DFT results

According to r²SCAN+rVV10, MgMoSe₄ (C2/c, no. 15) has an atomic volume of 24.5 Å³/atom.
At the PET-OMat-S (machine-learned potential) level, ScHf₄Ti (Amm2, no. 38) ((100) plane strained biaxially by +2.4%) shows a strain energy of 15.48 meV atom⁻¹ and a mean in-plane normal stress in the tension-positive convention of 4.516 GPa.
At the SG4 level, Y₂Cl₃I₃ (P-6, no. 174) (remark: doubtful: it includes the strain energy of another functional's geometry) shows a formation energy per atom of -1.85 eV/atom.
At the PBEsol level, dinickel germanide (P6₃/mmc, no. 194) ((0001) plane strained biaxially by +2%) shows a lowest optical phonon frequency at Γ (imaginary shown as negative) of 75.63 cm-1.